{"compound": "monolayer In2Se2Te in the α-In2Se3 structure with atomic sequence Se–In–Se–In–Te from bottom to top", "system": "relaxed from polar initial positions, fourfold metal on the lower side, sixfold on the upper", "method": "DFT (PBEsol)", "remark": "not checked against measurements; rough, as the gap is nearly or fully closed", "thickness between the outermost atomic planes [angstrom]": 6.87, "z_X,mid − (z_M1 + z_M2)/2 [angstrom]": 0.461, "out-of-plane 2D polarisation (positive upwards) [pC/m]": -7.13, "electrostatic potential difference (top vacuum minus bottom vacuum) [V]": -0.805}
{"compound": "single-layer CuLaP2Se6 with the CuInP2S6 structure", "system": "polarization up, relaxed from polar initial positions", "method": "r2SCAN+rVV10", "remark": "not checked against measurements; another form is lower than the polar one", "thickness between the outermost atomic planes [angstrom]": 3.54, "out-of-plane 2D polarisation (positive upwards) [pC/m]": 0.160, "electrostatic potential difference (top vacuum minus bottom vacuum) [V]": 0.018}
{"compound": "single-layer CuYP2Se6 with the CuInP2S6 structure", "system": "polarization up, relaxed from polar initial positions", "method": "r2SCAN+rVV10", "remark": "not checked against measurements; another form is lower than the polar one", "thickness between the outermost atomic planes [angstrom]": 3.54, "out-of-plane 2D polarisation (positive upwards) [pC/m]": 3.35, "electrostatic potential difference (top vacuum minus bottom vacuum) [V]": 0.378}